Computed values

With r²SCAN, we obtain for a Zn atom (bonded to 4 O; 2.26 Å from the defect) at an O vacancy (charge +2; the missing O was bonded to 2 In and 2 Zn; nearest metals Zn at 1.9 Å, Zn at 2.3 Å, In at 2.3 Å, In at 3.0 Å and Zn at 3.3 Å) in amorphous InGaZnO4 of low density (4.75 g/cm³) (remark: not checked against measurements; a learned potential made the glass; the structure isn't a minimum in HSE06; includes a lasting rearrangement of the glass; without the cell's charged background, about 0.2 eV higher per unit of positive charge; with the core hole its sign may differ) a Zn 1s BE shift (initial state only) vs. mean Zn BE of the defect-free film of 0.17 eV and an initial-state Zn 1s core-level shift (CLS) from the same atom's binding energy in the pristine structure of 0.27 eV.